Calculated properties

nitrogen incorporated in place of oxygen in the amorphous InGaZnO₄ network, O site originally coordinated by Ga (1.82 Å), Zn (2.01 Å) and In (2.11 Å) by HSE (remark: a learned potential made the glass; not checked against measurements, and a related check on crystals missed; the RPA puts such levels lower in energy; one site in one model) -> trap depth E_c − E_t (+1/-1) 0.96 eV
self-trapped holes (a peroxide at charge +2) in amorphous In2O3, on atoms within a few Å of an O site at the top of the valence band, originally bonded to In at 2.05 Å, In at 2.07 Å, In at 2.08 Å by HSE (remark: a learned potential made the glass; not checked against measurements, and a related check on crystals missed; one site in one model; includes a lasting rearrangement of the glass) -> trap depth E_c − E_t (+2/0) 1.09 eV, trap level E_t − E_v (+2/0) 0.95 eV
H_O in a-InZnO (In:Zn = 1:5), site mean by HSE (remark: a learned potential made the glass; not checked against measurements; the RPA puts such levels lower in energy; leaves out sites that trap nothing, so probably too deep for the whole film; some of its traps are shallow in r2SCAN, and may ionise in a larger cell) -> trap depth E_c − E_t (+1/-1) -0.85 eV, E_c − E(+1/-1), both charge states taken after any downhill hop -0.90 eV
nitrogen substituting for oxygen in amorphous indium gallium zinc oxide (In:Ga:Zn = 2:2:1), at an O position whose bonds measured 1.83 and 1.87 Å to Ga and 2.19 Å to In before the defect was introduced by HSE06 (relaxed in HSE06) (remark: a learned potential made the glass; not checked against measurements, and a related check on crystals missed; the RPA puts such levels lower in energy; one site in one model) -> trap depth E_c − E_t (+1/-1) 0.85 eV
oxygen interstitial (O_i) in amorphous In-Zn oxide with In:Zn = 1:2, at a site where it rests at charge 0 as a peroxide ion, with O bonded to Zn at 1.97 Å, Zn at 2.08 Å, and O bonded to In at 2.13 Å, In at 2.23 Å, Zn at 2.42 Å by HISS (remark: a learned potential made the glass; not checked against measurements, and a related check on crystals missed; one site in one model) -> trap depth E_c − E_t (0/-2) 0.75 eV, trap level E_t − E_v (0/-2) 2.19 eV
an O vacancy in amorphous Ga-Zn oxide (Ga:Zn = 2:1), 168-atom sample no. 8 by DD-PBE0 (remark: a learned potential made the glass; not checked against measurements; corrected for the glass's own relaxation) -> energy separation E_C − E_T for the +2/0 transition between the lowest-energy sites of the two charge states 1.04 eV
oxygen interstitial (O_i) in amorphous In-Ga oxide with In:Ga = 1:5, at a site where it relaxes in charge state 0 to a peroxide ion, with O–Ga bonds of 1.91 and 2.07 Å on one O and 1.98 and 2.29 Å on the other by DD-PBE0 (remark: a learned potential made the glass; not checked against measurements, and a related check on crystals missed; one site in one model) -> trap depth E_c − E_t (0/-2) 1.63 eV, trap level E_t − E_v (0/-2) 2.75 eV
self-trapped holes (peroxide, charge state +2) in amorphous In-Ga-O (In:Ga = 2:1), within a few Å of an O site at E_V, initially d(O–Ga) = 1.86, 1.87 Å and d(O–In) = 2.15 Å by r²SCAN (remark: a learned potential made the glass; not checked against measurements, and a related check on crystals missed; one site in one model) -> trap depth E_c − E_t (+2/0) 1.21 eV, trap level E_t − E_v (+2/0) 0.29 eV